Calculated properties

a Nd3ReO7(001) slab in Cmcm (terminated by a half-occupied layer of NdRe over 2 O) was studied in DFT-r2SCAN, where its surface energy σ equals 1.28 J/m2.
a Zr5Ge3N(11-22) slab in P6_3/mcm (terminated by Ge over 2 Zr) was studied in DFT-r2SCAN, where its surface energy σ equals 1.76 J/m2.
The (001) surface of Bi2GeS4 in Pnma (ending in 2 S over Ge) was studied in r2SCAN+rVV10, where its surface energy σ equals 0.43 J/m2.
a Cu2InAlS4(001) slab in I-42m (terminated by a half-occupied layer of Cu over 2 S) was studied in DFT-r2SCAN, where its surface energy σ equals 0.39 J/m2.
Within DFT-r2SCAN, a Ti4C3O(01-12) slab in R-3m (terminated by a half-occupied layer of Ti over a half-occupied layer of C, a half-occupied layer of Ti and CO) is found to have a surface energy σ of 2.39 J/m2.
The (001) surface of InWO4 in P21/c (ending in O over O and InW) was studied in r2SCAN+U, where its surface energy σ equals 1.25 J/m2.
Within DFT-r2SCAN, the (110) surface of GaTaF6 in Fm-3m (ending in 2 F over GaTaF2) is found to have a surface energy σ of 0.07 J/m2.
The (0001) surface of A7 P in R-3m (ending in P over P) was studied in r2SCAN+rVV10, where its surface energy σ equals 0.22 J/m2.
Within DFT-r2SCAN, a NbMo7(001) slab in P4/mmm (terminated by a half-occupied layer of NbMo over 2 Mo) is found to have a surface energy σ of 3.55 J/m2.
Within DFT-r2SCAN, a K2InCl5·H2O(100) slab in Pnma (terminated by Cl over O) is found to have a surface energy σ of 0.27 J/m2.
Within DFT-r2SCAN, a K3ZnH5(100) slab in I4/mcm (terminated by K over 2 H) is found to have a surface energy σ of 0.25 J/m2.
Within DFT-r2SCAN, a Ti2Ta2C3(100) slab in C2/m (terminated by a half-occupied layer of C over Ta) is found to have a surface energy σ of 3.12 J/m2.
an Y3ZnAl2(103) slab in P4/mmm (terminated by Y3ZnAl2 over Y3ZnAl2) was studied in DFT-r2SCAN, where its surface energy σ equals 1.16 J/m2.
a rutile-type chromium dioxide(110) slab (terminated by O over Cr2O2) was studied in DFT-r2SCAN, where its surface energy σ equals 1.10 J/m2.
Within r2SCAN+rVV10, the (13-3) surface of Ba9La2S12 in C2/m (ending in 2 S over Ba9La2S8) is found to have a surface energy σ of 0.47 J/m2.
a Ruddlesden–Popper Ba3Sn2O7(112) slab (terminated by a half-occupied layer of BaO over Sn) was studied in DFT-r2SCAN, where its surface energy σ equals 1.53 J/m2.
Within DFT-r2SCAN, the (001) surface of Ba2PtO3 in Immm (ending in O over Ba) is found to have a surface energy σ of 0.51 J/m2.
a CaAs2O6(10-11) slab in P-31m (terminated by O over O and As) was studied in DFT-r2SCAN, where its surface energy σ equals 0.87 J/m2.
a SrCuScTe2S(011) slab in Cmcm (terminated by Cu over Te) was studied in DFT-r2SCAN, where its surface energy σ equals 0.34 J/m2.
Within DFT-r2SCAN, the (11-20) surface of Zn2GeO4 in R-3 (ending in O over 2 O) is found to have a surface energy σ of 1.06 J/m2.
Within DFT-r2SCAN, a CoPt(001) slab in Pmma (terminated by Pt over Co) is found to have a surface energy σ of 1.77 J/m2.
The (001) surface of MnAl (manganese aluminum) in Pmma (terminated by Mn over 2 Al) was studied in DFT-r2SCAN, where its surface energy σ equals 1.57 J/m2.
a Sr13Al6Si8O(100) slab in C2/m (terminated by 2 Sr over Sr) was studied in DFT-r2SCAN, where its surface energy σ equals 0.45 J/m2.
a Ba2RhPdIn6(101) slab in Immm (terminated by a half-occupied layer of Pd over 2 In) was studied in DFT-r2SCAN, where its surface energy σ equals 0.70 J/m2.